Simulation summary

crystal	symmetry	system	method	remark	result
SiH₂Cl₂ adsorbed on the N(CH₃)₂-precovered Si-terminated Mo₃Si(110) surface (3.7 N(CH₃)₂/nm²)	-	lateral cell area: 1.35 nm²	rev-vdW-DF2	the layer rearranges into a higher form than its reference, and a lower one may exist; the search may have missed a lower arrangement of the layer	d(Si_ads–Mo_surf), shortest 2.56 Å; shortest bond from adsorbate Si to surface Si 2.72 Å; d(H_ads–Mo_surf), shortest 1.82 Å; adsorbate Cl–Si bond length 2.13 Å; largest Si-H bond length inside the adsorbate 1.71 Å
single In atom adsorbed on TiN(111) with a complete O overlayer at the bulk-continuation N sites	-	-	transition-state theory on r2SCAN+rVV10	this method missed its lab check on barriers; an idealized termination; only a scale, as the barrier is under 3 kT	Γ_hop per path in the easiest direction at 25 °C 1.2e+11 s⁻¹; Γ_hop per path in the easiest direction at 100 °C 1.9e+11 s⁻¹; Γ_hop per path in the easiest direction at 250 °C 3.1e+11 s⁻¹; Γ_hop per path in the easiest direction at 400 °C 4.1e+11 s⁻¹
hydroxylated anatase TiO₂(001), OH_t density = 4.7 nm⁻² (t = terminal)	-	reaction OH* + AcOH → OAc* + H2O (surface group's replacement), lateral cell area of 1.28 nm²	ωB97M-V//r2SCAN+rVV10	not checked against measurements; a higher saddle may lie on the way; the saddle covers only a later part of the step	Ea (relative to the adsorbed state) 0.24 eV; saddle-point energy relative to the separated reactants -0.62 eV; overall energy barrier including desorption (largest rise from any state to a later one) 0.76 eV
scandium trialuminide	Pm3̄m	free-standing 3.07 nm thick (111) film, 13 layers of atoms, upper face decorated with ordered fluorine adatoms (3.5 nm⁻²), J ∥ [12̄1], T = 300 K	RPBE on rescaled r2SCAN geometries	not checked against measurements	width-normalized ballistic conductance 13.8 G₀/nm; specific ballistic conductance Gb/A 0.346 ×10¹⁵ S/m²; ratio of ballistic conductance per cross-sectional area to that of the bulk 0.621; bulk-normalized conductivity (CRTA, same τ as bulk) 0.403; ballistic conductance ratio G/G_clean (same crystallographic direction) 0.946
ZrF₄ (amorphous)	-	reaction ZrBr* + F* + HBr(g) → ZrBr2* + HF(g) at a top Zr atom (originally bonded to 6 F), A = 1.39 nm² per surface cell	r2SCAN+rVV10	not checked against measurements; one site of one small amorphous model	reaction energy of the ligand uptake step 0.67 eV
zinc-blende Si₀.₅Ge₀.₅	-	defect pair of substitutional Sn on the Ge site and a Si monovacancy (SnGe–VSi), an ordered alloy, charge 0, spin 1, about C3v symmetry, nucleus: Si with 3 Ge at 2.39 to 2.44 Å and 1 Sn at 2.70 Å, 4.31 Å from the atom with the most spin, mean of 3 alike	DD-PBE0 on HSE06 geometries	the ground state is unsure; probably depends on the cell's size; the isotropic part lacks core polarization	²⁹Si isotropic hyperfine coupling constant -21.2 MHz; axial spin-dipolar term b of the ²⁹Si A-tensor (A∥ = a_iso + 2b) -3.82 MHz
cobalt disilicide	Fm3̄m	B interstitial (Bᵢ), most stable site, B takes a site of Co and pushes that atom out, B next to 8 Si, host Co displaced off the lattice sites, B taken from α-rhombohedral B	RPBE on rescaled r2SCAN geometries	not checked against measurements; the lowest interstitial has a host atom off its site, which may take a high barrier to reach; in the undisturbed crystal it would dissolve less, bind to vacancies much more strongly and perhaps move faster	dissolution energy neglecting zero-point vibrations 0.87 eV
Al₃Ru₂	I4/mmm	Br trapped at a vacancy of Al, energetically preferred Al site, Br adjacent to 5 Ru and 5 Al, includes forming the vacancy, Br₂ gas as the bromine source, removed atom going to pure aluminum	r2SCAN+rVV10 on rescaled r2SCAN geometries	not checked against measurements	dissolution energy neglecting zero-point vibrations 3.30 eV; heat of solution with the ZPE correction calculated in r2SCAN 3.33 eV
surface reaction SiH₂I₂* → SiH₂I* + I* on silicon-terminated tetragonal WSi₂(112) precovered with 9.6 CO/nm²	-	lateral cell area: 1.24 nm²	r2SCAN+rVV10//rev-vdW-DF2	the same calculation in rev-vdW-DF2 missed its lab check on clean surfaces' barriers; the surface itself rearranges; the layer rearranges into a lower form than its reference; an adsorbed state may be short-lived; the layer has a lower arrangement that the search missed; the barrier may be too high, as the path starts above the reactants' lowest state; counts from the reactant's rearranged layer; the top may be too high, as its layer is in a higher form than the reactant's; the search may have missed a lower arrangement of the layer; may include a further rebuilding of the surface; the layer is metastable; only an estimate, as no saddle converged	forward activation barrier from the adsorbed reactant 1.93 eV; activation energy of the reverse reaction from the separately adsorbed products 3.78 eV
a-In–Ga–Zn–O with cation ratio In:Ga:Zn = 1:2:1	-	In atom (bonded to 5 O and 1 H; to 6 O without the defect; 1.98 Å from the defect) at an O vacancy holding one H (charge -1; as H on metal; the missing O was bonded to 2 In, 1 Ga and 1 Zn; nearest metals Zn at 1.9 Å, In at 2.3 Å, In at 2.3 Å, Ga at 2.5 Å and In at 3.4 Å)	HSE06 on r2SCAN geometries	such values missed their lab check, which had only other elements; a learned potential made the glass; it may ionize in a larger cell; metals trap two of the electrons, and in HSE06 such forms are almost never as stable as charge +1	C_Q (e²qQ/h) of ¹¹⁵In 225 MHz
polar orthorhombic (Pca21) HfO₂ with Y on 6.25% of the cation sites and compensating vacancies on 1.56% of the O sites	-	uniform cation-plane-crossing switching path through Pbcm (oxygen crosses), (001) film, ε_biax = 0%, one quasirandom Hf₃₀Y₂O₆₃ cell	r2SCAN+rVV10	-	mean anion–cation relative displacement 0.705 Å; effective charge of an anion over its travel -2.03 e
O dangling bond (backed by one Si) with added CH3 near the interface of SiO2 on the polar faces of 4H-SiC	-	3.3 Å into a-SiO₂ from interface 1, SiO₂/4H-SiC(0001) (Si face)	HSE06	one site in one model; the site was built around H, so may be tight; a lower structure may be missing; not checked against measurements	BE relative to a free CH₃ radical (positive = bound), charge state 0 initial and final 3.19 eV; binding energy (positive if bound) relative to a free CH3 radical (Fermi level at the VBM of 4H-SiC) 4.56 eV; binding energy (positive if bound) relative to a free CH3 radical (Fermi level at mid-gap of 4H-SiC) 2.72 eV; binding energy (positive if bound) relative to a free CH3 radical (Fermi level at the CBM of 4H-SiC) 1.15 eV
H₃O⁺-assisted hydrolysis of SiF₃–OSi(OH)₃ (a cluster mimicking SiO₂) at the Si–O bond in water	-	associative attack at 1 molar etchant, with 2 more water molecules included explicitly	LC-ωPBE-D3(BJ)/SMD//B3LYP-D4	this method missed its lab check; probably too high, as the hydronium must stay beside the bond	ΔG(INT4) vs. separated reactants (adduct, 25 °C) 64.0 kJ/mol; G_rel of the 5th TS (Si-O bond scission, T = 25 °C, referenced to separated reactants) 74.9 kJ/mol; G_rel of the product complex (25 °C, reference: infinitely separated reactants) 49.5 kJ/mol
wurtzite AlN	P63mc	Ca on Al's site next to Mg on Al's site, charge 0, spin 1, about Cs symmetry, nucleus: N with 4 Al at 1.86 to 1.90 Å, 2.79 Å from the atom with the most spin, mean of 2 alike	PBEsol on HSE06 geometries	the ground state is unsure	isotropic hyperfine parameter A_iso of ¹⁴N 0.94 MHz; dipolar hyperfine coupling T of ¹⁴N (A∥ = A_iso + 2T) 1.90 MHz; Voronoi spin population of the atom 0.072 electrons
wurtzite gallium nitride	-	defect pair of substitutional As on the N site and a N monovacancy (AsN–VN), spin-polarized, total moment 0 μB at charge state +3 and 1 μB at charge state +2, not the lowest-energy structure but a metastable one at charge state +2	DD-r2SCAN	one charge is never the lowest (negative U)	ΔQ (+3/+2) 4.18 amu^½ Å; maximum atomic displacement between charge states +3 and +2 0.29 Å
amorphous indium-zinc oxide (2:1 In:Zn)	-	In atom (bonded to 5 O and 1 H; to 6 O without the defect; 1.86 Å from the defect) at interstitial H (charge -1; as H on metal; nearest metals Zn at 1.7 Å, In at 1.9 Å, In at 2.7 Å, In at 3.1 Å and In at 3.2 Å)	HSE06 on r2SCAN geometries	such values missed their lab check, which had only other elements; a learned potential made the glass; usually not the lowest form at this charge	C_Q (e²qQ/h) of ¹¹⁵In 186 MHz
a free-standing (110) film of 8 cation layers cut from tetragonal (P42/nmc) ZrO2	-	indexed on a 3.6 × 3.6 × 5.2 Å cell, with 2 × (O replaced by 2 F) on each face per 26 Å² cell	r2SCAN+rVV10	not checked against measurements; the bare film is only metastable; it may have no barrier to the lower form; only metastable	reaction energy ΔEr of the pristine film with HF, releasing H₂O, per O replaced by 2 F (negative if favourable) -2.776 eV; IP − IP_bare (each from the bulk valence band edge and averaged over both faces) 0.08 eV
Rh_Si in NbSi₂(101̄2) (Si termination, depth 4.1 Å)	-	-	rev-vdW-DF2	this method missed its lab check on pure metals	ΔE_sub (Rh from Rh(s), Si to Si(s)) 1.37 eV
SiO₂ on the (110) surface of Si₀.₇₅Ge₀.₂₅ constrained in plane to the silicon lattice	-	Si atom (bonded to 1 H at 1.51 Å, 1 O at 1.72 Å and 3 Si at 2.36 to 2.45 Å; bonded to the added H; 0.4 Å into the Si0.75Ge0.25 from the interface) at interstitial H (charge -1; 0.1 Å into the Si0.75Ge0.25 from the interface) in a stack	PBEsol ΔSCF on HSE06 geometries	atoms' shifts narrowly missed their lab check; one small model of the interface; the frozen core made Si's shifts 12% too large in test molecules	Si 2p binding energy shift with respect to the same atom without the defect -0.81 eV; Si 2p ΔBE, initial-state part (with defect minus without, same atom) -0.82 eV; final-state contribution to the Si 2p core-level shift relative to the same atom without the defect 0.01 eV
nitrogen substituting for oxygen together with added hydrogen near the amorphous HfO₂/amorphous InGaZn₄O₇ interface	-	0.5 Å into the a-InGaZn₄O₇ from interface 1	HISS	one site in one model; the passivant doesn't stay bonded at the defect; includes a wider rearrangement of the stack; its depth differs with its charge; the same calculation in HSE06 missed its lab check	thermodynamic transition level ε(+3/+2) relative to the valence band maximum of amorphous InGaZn₄O₇ 2.28 eV; thermodynamic transition level ε(+3/0) relative to the valence band maximum of amorphous InGaZn₄O₇ 2.22 eV
amorphous indium-zinc oxide (1:2 In:Zn)	-	In atom (bonded to 6 O; to 5 O without the defect; 2.88 Å from the defect) at interstitial H (charge +1; as a hydroxyl; nearest metals Zn at 2.5 Å, Zn at 2.5 Å, Zn at 2.7 Å, Zn at 2.7 Å and In at 2.8 Å)	LAK on r2SCAN geometries	such values missed their lab check, which had only other elements; a learned potential made the glass	C_Q (e²qQ/h) of ¹¹⁵In 262 MHz
hydroxylated monoclinic HfO2(-111), with 2.3 terminal OH and 2.3 bridging OH per nm²	-	reaction O-H* + Mn(EtCp)2 → O-Mn(EtCp)* + EtCpH (first ligand exchange), 1.31 nm² cell	RPBE//r2SCAN+rVV10	not checked against measurements	desorption energy of the volatile product -1.07 eV
splitting of surface-bound SiH₂Cl₂ into adsorbed SiH₂Cl and one chlorine adatom on the silicon-terminated (101̄2) face of TaSi₂ precovered with 7.9 bromine atoms per square nanometer	-	lateral cell area: 1.53 nm²	harmonic transition-state theory on optB88-vdW//rev-vdW-DF2	the same calculation in rev-vdW-DF2 missed its lab check on clean surfaces' barriers; the surface itself rearranges; an adsorbed state may be short-lived; it may split as it lands; the layer has a lower arrangement that the search missed; the layer rearranges into a higher form than its reference, and a lower one may exist; may include a further rebuilding of the surface; only an estimate, as no saddle converged	decadic logarithm of the forward rate coefficient in s⁻¹ at 200 °C -16.6; decadic logarithm of the forward rate coefficient in s⁻¹ at 300 °C -11.8; decadic logarithm of the forward rate coefficient in s⁻¹ at 400 °C -8.5
corundum (alumina)	-	defect pair of substitutional La on the Al site and a native O interstitial (La_Al–Oᵢ), charge -1, spin 1/2, about C1 symmetry, nucleus: O with 3 Al at 1.79 to 1.86 Å and 1 La at 2.55 Å, 2.13 Å from the atom with the most spin	r2SCAN on HSE06 geometries	this charge is never the stable one; in a test radical the isotropic part was over 25% off the all-electron value	¹⁷O Fermi contact term -27.2 MHz; ¹⁷O anisotropic hfi parameter (A∥ − a)/2 -10.7 MHz
amorphous indium-gallium oxide (3:1 In:Ga)	-	O atom (of a hydroxyl; neighbours In at 2.25 Å (which has 5 O), In at 2.28 Å (6 O), In at 2.36 Å (7 O); H at 1.013 Å; 1.01 Å from the defect) at interstitial H (charge -1; as a hydroxyl; nearest metals In at 2.5 Å, In at 2.5 Å, In at 2.6 Å, In at 2.8 Å and In at 3.2 Å)	r²SCAN	such values missed their lab check; a learned potential made the glass; metals trap two of the electrons, and in HSE06 such forms are almost never as stable as charge +1; includes a lasting rearrangement of the glass; the sign means little, as η is near 1	¹⁷O quadrupolar coupling constant C_Q -3.66 MHz; electric field gradient asymmetry parameter 0.90
H-terminated Ge(100)-(2×1) (one H on each dimer atom) after adsorption of 12.5 O per nm²	-	reaction 1/2 O2(g) → O(surface), A = 1.28 nm² per surface cell	rev-vdW-DF2//r2SCAN+rVV10	r2SCAN+rVV10 missed its lab check on metals; a rebuilt layer, which a real surface needn't reach	mean reaction energy between zero coverage and this coverage -2.64 eV; mean differential reaction energy over the coverage step from 6.2 per nm² to this coverage -2.66 eV
transition state for diffusion of S into the Al-terminated γ-TiAl(110) surface	-	indices of the four-atom cell, 1.5 S atoms/nm², between its most stable site up to 2.15 Å deep and that 2.15 to 5 Å deep	rev-vdW-DF2	-	wavenumber ν̃ of the lower of two localised S modes across the path in a static lattice 230 1/cm; frozen-host vibration frequency of the sulfur atom for the harder of its two modes transverse to the path 519 1/cm
reaction Ru(EtCp)(dmpd)* → Ru(EtCp)* + dmpd* on Ru(10-15) precovered with 5.9 O per nm²	-	1.69 nm² cell, dmpd: 2,4-dimethylpentadienyl	harmonic transition-state theory on rev-vdW-DF2	this method missed its lab check on clean surfaces' barriers; the layer rearranges into a higher form than its reference, and a lower one may exist; the barrier may be far too high, as the path may not begin at the reactant's lowest pose; the search may have missed a lower arrangement of the layer; may be too fast, as any rise to the separated fragments isn't counted	decadic logarithm of the forward rate coefficient in s⁻¹ at 200 °C 4.1; decadic logarithm of the forward rate coefficient in s⁻¹ at 300 °C 5.6; decadic logarithm of the forward rate coefficient in s⁻¹ at 400 °C 6.7
O vacancy with added NH near the interface of Al2O3 on Al0.25Ga0.75N(0001)	-	0.8 Å into amorphous Al₂O₃ from interface 1 (Ga face, (0001), of Al₀.₂₅Ga₀.₇₅N)	HSE06	one site in one model; not checked against measurements	BE relative to a free NH radical (positive = bound), charge state +1 initial and final 3.80 eV; BE relative to a free NH radical (positive = bound), charge state 0 initial and final 5.85 eV; NH removal energy to a free NH radical with EF at the Al₀.₂₅Ga₀.₇₅N conduction-band minimum 5.85 eV
ZrSSe stacked AbC AcB on a ZrS₂ layer, its Se side down and S side up (Se-Zr-S)	-	registry given bottom first, anions in caps, strained to a shared lattice constant a	optB86b-vdW	not checked against measurements	E_VBM − E_vac (top side) -5.888 eV; CB edge position vs. top vacuum level -5.344 eV
HfZrO4	Pc	vacancy of O next to interstitial H, on the O site with 2 Hf + 2 Zr neighbours at a mean 2.19 Å, net spin 1 μB at charge 0 and 0 μB at charge -1, in a metastable form at charge 0	HSE06	one charge is never the lowest (negative U); one vibration describes it poorly; the host also self-traps holes; such values missed their lab check	emission FWHM at 0 K for hole capture in charge state -1 0.51 eV
gaseous YbC10H12N in the saturated vapor over solid Yb2(C5H5)4(NH2)2	-	molecular crystal, space group I222	PBE0-D4//rev-vdW-DF2	the same calculation in rev-vdW-DF2 missed its lab check on differences between like compounds; melting and decomposition are ignored; this method overstates metal-organics' vapor pressures, on average over tenfold	molar fraction at a saturation vapour pressure of 1 Torr 9.4e-08